DFT results

tetragonal Ba$_2$Ag$_2$SeTeF$_2$ [P4mm]; HSE06 hybrid DFT; lattice parameter a 4.451 angstrom; lattice parameter c 9.672 angstrom; calculated density 6.369 g/cm3; mean nearest-neighbour distance 2.739 angstrom; shortest center-to-vertex distance in the Ba coordination polyhedron 2.651 angstrom; d$_{max}$ from Ba to its first coordination shell 2.681 angstrom
LaIrH6 [R-3m], +1.2% biaxial strain in the (11-20) plane; r2SCAN meta-GGA; lattice parameter a 4.709 angstrom; lattice parameter c 12.06 angstrom; calculated density 7.320 g/cm3; mean nearest-neighbour distance 1.770 angstrom; shortest center-to-vertex distance in the H coordination polyhedron 1.655 angstrom; d$_{max}$ from H to its first coordination shell 1.655 angstrom
hexagonal HfTaB$_4$ [P6/mmm]; r2SCAN meta-GGA; lattice parameter a 3.113 angstrom; lattice parameter c 6.770 angstrom; calculated density 11.77 g/cm3; mean nearest-neighbour distance 2.021 angstrom
tetragonal TiCo$_2$Pt [P4/mmm], (001) biaxial strain, ε = -2.25%; r2SCAN meta-GGA (remark: doubtful); lattice parameter a 3.610 angstrom; lattice parameter c 3.880 angstrom; calculated density 11.85 g/cm3; mean nearest-neighbour distance 2.553 angstrom; shortest center-to-vertex distance in the Co coordination polyhedron 2.553 angstrom; d$_{max}$ from Co to its first coordination shell 2.650 angstrom
monoclinic HfCdGa$_2$ [C2/m]; r2SCAN meta-GGA; lattice parameter a 5.991 angstrom; b 5.987 angstrom; lattice parameter c 3.996 angstrom; calculated density 9.971 g/cm3; mean nearest-neighbour distance 2.908 angstrom; average distance between Cd and its 12 nearest neighbours 2.939 angstrom
rutile VO$_2$ [P4$_2$/mnm], -1% strain applied along the [110] axis; r2SCAN meta-GGA; lattice parameter a 4.517 angstrom; lattice parameter c 2.840 angstrom; calculated density 4.755 g/cm3; mean nearest-neighbour distance 1.908 angstrom; shortest center-to-vertex distance in the O coordination polyhedron 1.905 angstrom; d$_{max}$ from O to its first coordination shell 1.927 angstrom [lab value: unstrained VO2 (rutile, P42/mnm): a = 4.54 Å (X-ray diffraction); unstrained VO2 (tetragonal, P42/mnm): density = 4.65 g/cm³ (theoretical density)]
cubic MgTiIrZn [F$\bar{4}$3m]; r2SCAN meta-GGA; lattice parameter a 6.227 angstrom; calculated density 9.070 g/cm3; mean nearest-neighbour distance 2.697 angstrom
monoclinic HfMoSn$_2$S$_8$ [C2/m], under 2 GPa pressure; r2SCAN meta-GGA; lattice parameter a 12.46 angstrom; b 7.290 angstrom; lattice parameter c 6.993 angstrom; calculated density 4.816 g/cm3; mean nearest-neighbour distance 2.475 angstrom; shortest center-to-vertex distance in the Hf coordination polyhedron 2.534 angstrom
rhombohedral Cd$_4$S$_3$Te [R3m]; r2SCAN meta-GGA; lattice parameter a 4.272 angstrom; lattice parameter c 41.97 angstrom; calculated density 5.058 g/cm3; mean nearest-neighbour distance 2.576 angstrom
Ta2Ti3Mn [R-3m]; r2SCAN meta-GGA; lattice parameter a 5.385 angstrom; lattice parameter c 11.45 angstrom; calculated density 9.712 g/cm3; mean nearest-neighbour distance 2.572 angstrom
monoclinic BaSrAg$_2$S$_2$Se [Cm]; r2SCAN meta-GGA; lattice parameter a 14.75 angstrom; b 4.401 angstrom; lattice parameter c 6.122 angstrom; calculated density 5.135 g/cm3; mean nearest-neighbour distance 2.702 angstrom; conventional unit cell angle β 108.2 deg
tetragonal Ti$_4$Pt$_4$In$_2$BiSb [I$\bar{4}$]; r2SCAN meta-GGA; lattice parameter a 6.221 angstrom; lattice parameter c 12.49 angstrom; calculated density 10.53 g/cm3; mean nearest-neighbour distance 2.659 angstrom; shortest center-to-vertex distance in the Sb coordination polyhedron 2.659 angstrom; d$_{max}$ from Sb to its first coordination shell 2.659 angstrom